Computed values

## HexSH adsorbed on Si(100)-(2×1), with one OH and one H on each dimer, and every OH on the same side of the row, non-dissociative adsorption, θ = 0.85 nm⁻²
HSE06-D3//r²SCAN+rVV10 results
remark: not checked against measurements
adsorption energy, defined as E(adsorbate/surface) − E(surface) − E(free adsorbate): -0.83 eV

## amorphous Al2O3 bearing 7.2 OH per nm², with adsorbed NH, non-dissociative adsorption, θ = 0.90 nm⁻²
HSE06-D3//r²SCAN+rVV10 results
remark: not checked against measurements; one small patch, and a learned potential made the glass; the surface is metastable, as it has a lower form; at best metastable, as a reacted form is lower in r2SCAN+rVV10; a bond of the surface opens
adsorption energy, defined as E(adsorbate/surface) − E(surface) − E(free adsorbate): -1.32 eV